Calculated properties

Formula, Symmetry, Case, Theory, Band gap in PBEsol [eV], observed
SnBi2Te2, P-3m1, compare: elements, PBEsol, 0.00, -
MgP2O6 (magnesium metaphosphate), C2, compare: structure, PBEsol, 5.33, -
B20 GaPt, -, compare: structure, PBEsol, 0.00, "band gap = 0 eV (B20, a metal, no gap)"
Zr8P7, Fm-3m, compare: mixture, PBEsol, 0.00, -
InCdNi3S2, R-3m, compare: mixture, PBEsol, 0.00, -